Task: estimate the HSE06 result for Si on Hf's site near the interface of HfO2 on Si(001) (6.2 Å into amorphous HfO2 from interface 2, the lower (001) face of Si against HfO2, site bonded to 6 O) (remark: one site in one model; shallow levels aren't counted; includes a wider rearrangement of the stack).
Answer: stable defect charge state q from VBM to CBM of Si 0.00 e

Q: What does HISS give for a V_O carrying 2 extra F atoms near the Si4O5N2/Si(001) heterointerface (distance from interface 2 into the Si: 0.6 Å) (remark: one site in one model; shallow levels aren't counted)?
A: The stable defect charge state q from VBM to CBM of Si is 0.00 e.

Q: What does r2SCAN give for a Si dangling bond (backed by two N and one O) with added OH near the interface of Si2N2O on Si(001) (3.4 Å into the amorphous Si2N2O from interface 2) (remark: one site in one model; shallow levels aren't counted; a lower structure may be missing; the passivant also bonds to other atoms)?
A: The stable defect charge state q from VBM to CBM of Si is 0.00 e.

Task: estimate the HSE06 result for a Si dangling bond (backed by two O and one Si) with added OH near the interface of SiO2 on Si(111) (1.4 Å from interface 1 on the amorphous SiO2 side) (remark: one site in one model; shallow levels aren't counted; a lower structure may be missing).
Answer: stable defect charge state q from VBM to CBM of Si 0.00 e